Calculated properties

CdMgSe2 (space group P3m1); GGA-PBEsol; cell volume per atom: 27.2 Å³ per atom
Hf2TiO5 (space group Cmc2_1); MACE-MPA-0 (machine-learned potential); cell volume per atom: 13.4 Å³ per atom
Li2Ta2SeTe3 (space group P3m1); r2SCAN0; cell volume per atom: 21.0 Å³ per atom
Ca3FeNb2O9 (space group P-3m1), at 12 GPa; GGA-PBEsol (remark: doubtful: the cells may be in different spin or electronic states, so their differences needn't come from the stated change); cell volume per atom: 10.9 Å³ per atom
Pt2PbSi2 (space group P6_3/mmc); HSE03+SOC; cell volume per atom: 18.3 Å³ per atom
KAgCl3 (space group R-3c), -0.8% biaxial strain in the (0001) plane; GGA-PBEsol; cell volume per atom: 24.7 Å³ per atom
Ni2AgAuSe8 (space group C2/m); GGA-PBEsol; cell volume per atom: 19.5 Å³ per atom
Ba4RhP (space group C2/m), +0.8% biaxial strain in the (001) plane; GGA-PBEsol; cell volume per atom: 45.8 Å³ per atom